r2SCAN gives TaW intermetallic (C2/m) a bare conduction-electron plasma energy E_p of 7.01 eV, a minimum unscreened plasma energy over polarizations of 6.46 eV, a Q_LSP (−ε′/ε″) at 633 nm of 0.05, a solar absorptivity of the opaque material of 36 %, a light transmittance τ_v of a 10 nm layer of 22 % and an average interband ε₂ between 800 and 2500 nm of 25.